[HSE06] a Si dangling bond (backed by two C and one O) near the interface of SiO2 on 3C-SiC(001), 0.8 Å into the 3C-SiC from interface 1 (remark: one site in one model; one charge is only metastable; this method failed its lab check): vertical level above valence band of 3C-SiC (charge -1 to 0) = 1.45 eV, relaxation energy after the vertical transition (charge -1 to 0) = 1.22 eV, mass-weighted displacement ΔQ between the charge states (0/-1) = 3.3 amu^½ Å